Computed values

In on Ga's site next to Li on Ga's site in wurtzite GaN in P63mc was studied in r²SCAN, where its E(+/0) - E_VBM equals -0.15 eV, its E(0/-) - E_VBM equals 0.27 eV and its E(-/2-) - E_VBM equals 0.76 eV.
Within HSE06, substitutional La on the Ba site (LaBa) in Ba2ZnSb2 in Ibam is found to have an E(+/0) - E_VBM of 0.77 eV and an E_CBM - E(+/0) of 0.03 eV.
Substitutional S on the F site (SF) in rutile ZnF2 in P42/mnm was studied in r2SCAN with HSE06 band edges (remark: further charges may be stable), where its PL band width W(300 K) for hole capture by the -1 state equals 0.73 eV.
N on O's site in IrP3O9 in P-1 (site 2i at 0.48 0.17 0.23, in the growth that favours it most) was studied in r2SCAN with HSE06 band edges (remark: further charges may be stable), where its defect formation energy at the valence band maximum (q = 0) equals 2.17 eV and its defect formation energy at the valence band maximum (q = -1) equals 3.78 eV.